Computed values

- MnFePtCo (P4mm), (110) surface, 6.0 Å film: DFT-PBEsol average nearest-neighbor distance ⟨d_NN⟩ 2.452 Å, film thickness (nucleus to nucleus) 4.264 Å, shortest interatomic contact 2.300 Å